DFT results

According to DFT (r2SCAN), VW6Cr (Cmmm) has a reflectance at a wavelength of 450 nm of 55 %, a reflectance at a wavelength of 550 nm of 56 %, a reflectance at a wavelength of 633 nm of 58 % and a reflectance at a wavelength of 650 nm of 58 %.